Calculated properties

According to HSE06-D3(BJ)//r2SCAN+rVV10, the reaction O-SiMe2(NMe2)* + H2O → O-SiMe2(OH)* + HNMe2 (co-reactant's ligand exchange; following O-H* + SiMe2(NMe2)2 → O-SiMe2(NMe2)* + HNMe2; the grafted Si is bonded to one O of the surface) on amorphous SiO<sub>2</sub> with 4.1 OH/nm² (1.45 nm² supercell) (remark: r2SCAN+rVV10 missed its lab check on barriers; a higher saddle may lie on the way; one patch of a glass that a learned potential made; the saddle covers only a later part of the step; the saddle covers only part of the step) has a backward barrier, largest climb from a minimum to a saddle of 0.97 eV.